Computed values

* reaction Ru(C2H5)Cp(CO)2* + O* → Ru(C2H5)Cp(CO)* + CO2* on Ru(0001) precovered with 5.0 O per nm², simulation cell of 1.59 nm² in the surface plane: harmonic transition-state theory on optB88-vdW//rev-vdW-DF2 (remark: the same calculation in rev-vdW-DF2 missed its lab check on clean surfaces' barriers; the barrier may be too low, as DFT didn't follow the whole path; DFT didn't follow the whole path; may be too fast, as any rise to the separated fragments isn't counted) 200 °C forward rate constant per site at unit coverages, log10(k/s⁻¹) -3.2, 300 °C forward rate constant per site at unit coverages, log10(k/s⁻¹) -0.5, 400 °C forward rate constant per site at unit coverages, log10(k/s⁻¹) 1.4